First-principles data

ZnCaBa4 (#123), (1 0 1) slab, 8.0 Å film by PET-OMat-S (machine-learned potential) → surface energy σ 0.28 J/m^2
SnCu2BeS4 (#121) by r2SCAN → lattice parameter a 5.234 Å, unit-cell edge length c 10.70 Å
Ag14PdPt (#38), Pt_Ag× center (site 2 of 7), 32-atom cell, from the pure elements by r2SCAN+D3(BJ)-ATM (remark: doubtful: it includes the strain energy of another functional's geometry) → formation enthalpy -0.16 eV
AlNi5Pt6 (#12), (1 0 0) slab, 6.5 Å film by PBEsol+SOC → mean density of states in a window of roughly ±0.2 eV centred on E_F 1.422 states/eV per atom, highest spin magnetic moment among all atomic sites 0.704 μB, magnitude of the largest atomic orbital magnetic moment 0.084 μB
ilmenite CdSnO3 (R-3), Be substituting for Cd, 1 in 8 by PBEsol → lattice parameter a 5.427 Å, unit-cell edge length c 15.10 Å, mean distance between the dopant and its 6 nearest neighbours 2.378 Å, change in cell volume per atom -1.018 %
layered perovskite distrontium ruthenate (#139), (0 0 1) slab, 12.7 Å film by HSE06 → work function φ 2.98 eV
Sc4SnC2Se (P-6m2), (11-20) surface, 8.5 Å film by HSE06 → calculated energy gap 0.38 eV
CoAgF4 (#65), Zn_Co center, 1 in 4 by HSE06 (remark: not the ground state) → calculated energy separation between the highest filled and lowest empty states 0.535 eV, total magnetic moment per cell 11 μB, highest spin magnetic moment among all atomic sites 3.253 μB